Computed values

Crystal & Space group & Case & observed & Theory & Work function φ [eV] \\
\hline
cubic GaCu3 & Pm-3m & (211) slab & - & DFT-r2SCAN & 4.61 \\
cubic PbRa2 & Fm-3m & (331) slab & - & DFT-r2SCAN & 2.34 \\
orthorhombic tungsten phosphide & - & (101) slab & - & DFT-r2SCAN & 4.72 \\
orthorhombic TiMgB4 & Pmmm & (001) slab & - & DFT-r2SCAN & 3.80 \\
rhombohedral In3Te & R-3m & (10-11) slab & - & r²SCAN+rVV10 & 4.24 \\
orthorhombic CoYC & Pmmm & (012) slab & - & DFT-r2SCAN & 3.17 \\
C49 TiSi2 & Cmcm & (130) surface & TiSi2 (Fddd): work function 4 eV (approximate mid-value of reported values) & DFT-r2SCAN & 4.35 \\
orthorhombic NiSmB4 & Cmmm & (111) slab, spin-unpolarized & - & DFT-r2SCAN & 3.85 \\
rhombohedral Al2Pt5O4 & R-3m & (01-18) slab & - & DFT-r2SCAN & 5.09 \\
tetragonal Al2IrRe2 & I4/mmm & (105) slab & - & DFT-PBEsol & 5.08 \\
Sc2AsTe & P63/mmc & (10-12) surface & - & r²SCAN+rVV10 & 2.83 \\
orthorhombic Re2YSiC & Cmcm & (112) slab & - & DFT-r2SCAN & 4.20 \\
monoclinic Ba3RbO2 & P21/m & (101) slab & - & DFT-r2SCAN & 2.29 \\
MnFe6Co2 & C2/m & (010) surface & - & DFT-r2SCAN & 4.77 \\
YMoN2 & Pnma & (012) surface & - & DFT-r2SCAN & 3.66 \\
Hf2Au3 & I4/mmm & (112) surface & - & r²SCAN+rVV10 & 4.05 \\